When rhombohedral LiSr₂La₃Al₂Ta₂O₁₅ [R3̄c] is calculated with r2SCAN meta-GGA, the density is 6.98 g/cc, the formation energy ΔEcp relative to the most competing phases is 34 meV per atom and the cohesion energy is 6.70 eV per atom.

We ran r2SCAN meta-GGA on CdGe6Te7 [R3] and found that its density is 6.06 g/cc, its formation energy ΔEcp relative to the most competing phases is 63 meV per atom and its cohesion energy is 2.95 eV per atom.